HSE06 run on Sc3OsC4 (space group Immm) (remark: not checked against measurements; the lattice has imaginary phonons at 295 K in one or more functionals) finished: ballistic conductance per unit area across the (111) plane = 0.429 ×10¹⁵ S/m², ⟨G/A⟩ in the ballistic limit, averaged over all plane normals = 0.388 ×10¹⁵ S/m²